| formula | space group | case | method | result |
|---|---|---|---|---|
| ordered Ga0.75Al0.25N | P3m1, #156 | +3% biaxial strain in the (0001) plane, other dimensions held | DFT (PBEsol) | mean nearest-neighbour distance 1.962 angstrom; shortest bond length from Ga to its first coordination sphere 1.979 angstrom; longest Ga bond length in the first coordination shell 1.985 angstrom |
| GaSc4YN6 | Cm, #8 | on the lattice of YSc4InN6 | r2SCAN meta-GGA | mean nearest-neighbour distance 2.189 angstrom; average Ga-site bond length (6 nearest neighbors) 2.320 angstrom |
| Sn4Au | Ccce, #68 | on the lattice of IrSn4 | DFT (PBEsol) | mean nearest-neighbour distance 2.782 angstrom; average Au-site bond length (8 nearest neighbors) 2.808 angstrom |
| VTaO4 | Cmmm, #65 | on the lattice of TaNbO4 | DFT (PBEsol) | mean nearest-neighbour distance 2.002 angstrom; average V-site bond length (6 nearest neighbors) 2.038 angstrom |
| Mo2SeTe3 | P-6m2 | -3% biaxial strain in the (0001) plane, other dimensions held | rev-vdW-DF2 | mean nearest-neighbour distance 2.652 angstrom; shortest bond length from Mo to its first coordination sphere 2.544 angstrom; longest Mo bond length in the first coordination shell 2.712 angstrom |
| Na4CdTl3 | P-4m2 | -3% biaxial strain in the (100) plane, other dimensions held | DFT (PBE) | mean nearest-neighbour distance 3.175 angstrom; shortest bond length from Cd to its first coordination sphere 3.152 angstrom |
| NiFe4 | Fmmm, #69 | +2% biaxial strain in the (001) plane, other dimensions held | DFT (PBEsol) | mean nearest-neighbour distance 2.428 angstrom; shortest bond length from Fe to its first coordination sphere 2.423 angstrom; longest Fe bond length in the first coordination shell 2.461 angstrom |
| PtRu2 | C2/m, #12 | +2.25% shear strain between [001] and [010] | r2SCAN meta-GGA | mean nearest-neighbour distance 2.615 angstrom; shortest bond length from Pt to its first coordination sphere 2.665 angstrom; longest Pt bond length in the first coordination shell 2.838 angstrom |
| VNbO5 | Cm, #8 | -3.6% biaxial strain in the (001) plane, other dimensions held | DFT (PBEsol) | mean nearest-neighbour distance 1.745 angstrom; shortest bond length from Nb to its first coordination sphere 1.766 angstrom; longest Nb bond length in the first coordination shell 2.214 angstrom |
| NiCoFe | Imm2, #44 | +3% uniaxial strain along [010], other dimensions held | DFT-LDA | mean nearest-neighbour distance 2.395 angstrom; shortest bond length from Co to its first coordination sphere 2.395 angstrom; longest Co bond length in the first coordination shell 2.478 angstrom |
| Ga2WB2 | Imm2, #44 | -2.4% biaxial strain in the (100) plane, other dimensions held | DFT (PBE) | mean nearest-neighbour distance 2.030 angstrom; shortest bond length from B to its first coordination sphere 1.697 angstrom; longest B bond length in the first coordination shell 1.697 angstrom |
| antifluorite PbMg2 | - | on the lattice of Mg2Sn | DFT (PBEsol) | mean nearest-neighbour distance 2.916 angstrom; average Pb-site bond length (8 nearest neighbors) 2.916 angstrom |